First-principles data

Task: estimate the DFT (r2SCAN) result for Mg<sub>3</sub>Y<sub>3</sub>Au<sub>2</sub>Cu [P-62m] (ε<sub>biax</sub> = +2.4% in the (11-20) plane, all other strains zero).
Answer: density of states within about 0.2 eV of the Fermi level 0.734 states/eV per atom and mean in-plane stress, positive in tension 3.511 GPa

Q: What does MS1 give for ZrV3 [P4/nmm]?
A: The density of states within about 0.2 eV of the Fermi level is 1.479 states/eV per atom.

Q: What does DFT-LDA give for Cr<sub>3</sub>Ir [Pm-3n] (at 5 GPa)?
A: The density of states within about 0.2 eV of the Fermi level is 1.401 states/eV per atom.

Task: estimate the rev-vdW-DF2 result for Mn<sub>6</sub>CoNi [P-6m2].
Answer: density of states within about 0.2 eV of the Fermi level 1.285 states/eV per atom, spin polarisation near the Fermi level 1.07 % and largest spin moment on one atom 0.085 μB